Computed values

[r2SCAN meta-GGA] underdense amorphous InGaZnO4 of density 5.53 g/cm³, O atom (bonded to 2 Ga and 1 Zn at 1.85 to 1.99 Å), non-defective cell, melt-quench realization 1 (remark: such values missed their lab check; a learned potential made the glass): C_Q (e²qQ/h) of ¹⁷O = 4.78 MHz, electric field gradient asymmetry parameter = 0.36